DFT results

| formula | space group | functional | remark | formation energy [eV per atom] | measured |
|---|---|---|---|---|---|
| BaSb2Nb2O9 | I4/mmm | rev-vdW-DF2 | - | -2.43 | - |
| AuAgCu2In | R3m | HSE06 | doubtful: it includes the strain energy of another functional's geometry | 0.08 | - |
| K8AgAuBr6 | Immm | r2SCAN | - | -1.55 | - |
| Ba4PBiO | I4mm | PBEsol | - | -1.51 | - |
| Fe7Ir | P4/mmm | PET-OMat-S (machine-learned potential) | - | -0.02 | - |
| IrSb | P63/mmc | LDA | - | -0.18 | - |
| Ni2AuSn2 | P3m1 | PBEsol | - | -0.26 | - |
| GdC2 (gadolinium dicarbide) | C2/m | HSE06 | - | -0.26 | GdC2 (I4/mmm): formation enthalpy = -25 kcal/mol (298 K) |